First-principles data

Task: estimate the r2SCAN meta-GGA result for RhIr (No. 166).
Answer: permittivity at 633 nm (ε1) -29 and permittivity at 633 nm (ε2) 39

Task: estimate the r2SCAN meta-GGA result for Mg6Ag5Sn (Immm).
Answer: permittivity at 633 nm (ε1) -24 and permittivity at 633 nm (ε2) 22

Q: What does r2SCAN meta-GGA give for Zr2Ir2In (No. 127)?
A: The permittivity at 633 nm (ε1) is 1.0 and the permittivity at 633 nm (ε2) is 18.

Task: estimate the r2SCAN meta-GGA result for Ca2Cu4Si3P (P4mm).
Answer: permittivity at 633 nm (ε1) 3.5 and permittivity at 633 nm (ε2) 13

Q: What does r2SCAN meta-GGA give for B11 ZrAg (No. 129)?
A: The permittivity at 633 nm (ε1) is 3.7 and the permittivity at 633 nm (ε2) is 27.

Task: estimate the r2SCAN meta-GGA result for Ca2NiCu (No. 38).
Answer: permittivity at 633 nm (ε1) -3.4 and permittivity at 633 nm (ε2) 15

Q: What does r2SCAN meta-GGA give for KYbS2 (No. 166)?
A: The permittivity at 633 nm (ε1) is 3.7 and the permittivity at 633 nm (ε2) is 0.95.

Task: estimate the r2SCAN meta-GGA result for Ba3In2Ga2 (C2/m).
Answer: permittivity at 633 nm (ε1) 0.09 and permittivity at 633 nm (ε2) 14

Q: What does r2SCAN meta-GGA give for Sc2PdAl6 (No. 164)?
A: The permittivity at 633 nm (ε1) is -3.6 and the permittivity at 633 nm (ε2) is 23.

Task: estimate the r2SCAN meta-GGA result for Ca3CuIn3Sn2 (No. 189).
Answer: permittivity at 633 nm (ε1) -8.9 and permittivity at 633 nm (ε2) 29

Q: What does r2SCAN meta-GGA give for La2Co2Cl (No. 187)?
A: The permittivity at 633 nm (ε1) is 11 and the permittivity at 633 nm (ε2) is 16.

Q: What does r2SCAN meta-GGA give for V6IrAl (No. 200)?
A: The permittivity at 633 nm (ε1) is -4.3 and the permittivity at 633 nm (ε2) is 30.

Q: What does r2SCAN meta-GGA give for Ca2Ir12P7 (No. 147)?
A: The permittivity at 633 nm (ε1) is 10 and the permittivity at 633 nm (ε2) is 18.

Q: What does r2SCAN meta-GGA give for Sr2Pd5Ga4 (No. 69)?
A: The permittivity at 633 nm (ε1) is -7.6 and the permittivity at 633 nm (ε2) is 12.

Q: What does r2SCAN meta-GGA give for RhZnIn2 (P63/mmc)?
A: The permittivity at 633 nm (ε1) is 7.2 and the permittivity at 633 nm (ε2) is 18.

Q: What does r2SCAN meta-GGA give for Y4Mg3Co (No. 123)?
A: The permittivity at 633 nm (ε1) is -1.6 and the permittivity at 633 nm (ε2) is 13.

Task: estimate the r2SCAN meta-GGA result for MgNb3Ir4 (No. 123).
Answer: permittivity at 633 nm (ε1) 9.3 and permittivity at 633 nm (ε2) 27

Q: What does r2SCAN meta-GGA give for cubic Sc3In?
A: The permittivity at 633 nm (ε1) is -7.7 and the permittivity at 633 nm (ε2) is 15.

Task: estimate the r2SCAN meta-GGA result for CuSnP2 (No. 122).
Answer: permittivity at 633 nm (ε1) 3.5 and permittivity at 633 nm (ε2) 2.5

Q: What does r²SCAN+rVV10 give for Ba2Pt2Al (R-3m)?
A: The permittivity at 633 nm (ε1) is -1.3 and the permittivity at 633 nm (ε2) is 9.5.

Q: What does r2SCAN meta-GGA give for TiMoSi (No. 62)?
A: The permittivity at 633 nm (ε1) is 6.7 and the permittivity at 633 nm (ε2) is 28.

Q: What does r2SCAN meta-GGA give for SrTaRh2 (No. 123)?
A: The permittivity at 633 nm (ε1) is 7.3 and the permittivity at 633 nm (ε2) is 15.

Q: What does r2SCAN meta-GGA give for Nb3NiAl3Si2 (P-62m)?
A: The permittivity at 633 nm (ε1) is -8.1 and the permittivity at 633 nm (ε2) is 18.

Q: What does r2SCAN meta-GGA give for YSc2Zn2 (No. 63)?
A: The permittivity at 633 nm (ε1) is 0.07 and the permittivity at 633 nm (ε2) is 18.